Simulation summary

At the G0W0@r2SCAN level, RbSiNH4F14 (space group I-4) shows a smallest vertical quasi-particle gap at the G₀W₀ level with an r²SCAN reference of 10.40 eV and a difference between the direct and fundamental band gaps (G0W0 from r2SCAN) of 0.00 eV.